HSE06+D3(BJ) predicts that a neutral missing S atom (V_{S}) (next to 1 Pt and 2 Sn) in Pt3SnS3Se5 [Pm, #6] (24-atom cell, chemical potentials of the pure elements) (remark: doubtful: it includes the strain energy of another functional's geometry) has an E_form of 1.92 eV.

PBEsol gives a neutral Sb interstitial in In2PSb [Pm] (24-atom cell, from the pure elements) an E_form of 2.26 eV.

rVV10 gives a neutral Te vacancy (site 4 of 8) in WMo2VTe8 [P3m1] (36-atom cell, from the pure elements) an E_form of 1.91 eV.

HSE06 predicts that a neutral missing O atom (V_{O}) (site 2 of 2) in ScMg2SbO6 [R3, #146] (40-atom cell, chemical potentials of the pure elements) (remark: doubtful: it includes the strain energy of another functional's geometry) has an E_form of 4.97 eV.

PBEsol gives a neutral F interstitial (F_{i}) in Ag3SbF12 [P-1, #2] (32-atom cell, chemical potentials of the pure elements) an E_form of -0.03 eV.

MACE-MPA-0 (machine-learned potential) gives a neutral Mg-on-La antisite in SrMgLaIn [F-43m] (32-atom cell, from the pure elements) an E_form of 0.60 eV.

r2SCAN-L predicts that a neutral missing O atom (Va_{O}) (3-fold site) in VNiO4 [C2/c, #15] (36-atom cell, chemical potentials of the pure elements) (remark: doubtful: it includes the strain energy of another functional's geometry) has an E_form of 0.96 eV.

MACE-MPA-0 (machine-learned potential) predicts that a neutral missing Co atom (V_{Co}) (11-fold site) in PtCo3Fe2 [P-3m1, #164] (36-atom cell, chemical potentials of the pure elements) has an E_form of 0.75 eV.

HSE06 predicts that neutral P on the As site (P_{As}) (next to 2 Al and 2 In) in AlIn5P4As2 [Pm, #6] (24-atom cell, chemical potentials of the pure elements) (remark: doubtful: it includes the strain energy of another functional's geometry) has an E_form of 0.00 eV.

HSE06 gives a neutral Zn interstitial in SrZnSbF [P4/nmm] (32-atom cell, from the pure elements) (remark: doubtful: it includes the strain energy of another functional's geometry) an E_form of 2.73 eV.

HSE06+D3(BJ) predicts that neutral Te on the Se site (Te_{Se}) (site 1 of 3) in ordered NbSe1.5Te0.5 [P-6m2, #187] (36-atom cell, chemical potentials of the pure elements) (remark: doubtful: it includes the strain energy of another functional's geometry) has an E_form of 0.49 eV.

mBEEF gives a neutral missing Pd atom (V_{Pd}) in PdBa2Se [R-3m, #166] (28-atom cell, chemical potentials of the pure elements) (remark: doubtful: it includes the strain energy of another functional's geometry) an E_form of 0.78 eV.